Computed values

Crystal, Symmetry, Case, Functional, Result
rhombohedral Ba₂LaSbO₆, R-3, -1% biaxial strain parallel to (0001), PET-OMat-S (machine-learned potential), "energy relative to the unstrained cell 1.909 meV/atom; mean in-plane stress, positive in tension -1.855 GPa"
tetragonal Rb₃CrO₈, I-42m, at the lattice parameters of K₃CrO₈, RS-DDH, magnetic moment 0.08 μB per atom